Computed values

## TiCo6Ge6 (P6/mmm, #191)
GGA-PBEsol results
density: 8.577 g/cm³
mean distance to the nearest neighbour: 2.416 Å
lattice constant a: 4.955 Å
lattice constant c: 7.625 Å
mean distance from the Ti site to its 20 nearest neighbours: 2.984 Å

## LiPd2As (Fm-3m, #225)
GGA-PBE results
density: 8.402 g/cm³
mean distance to the nearest neighbour: 2.664 Å
lattice constant a: 6.153 Å
mean distance from the As site to its 8 nearest neighbours: 2.664 Å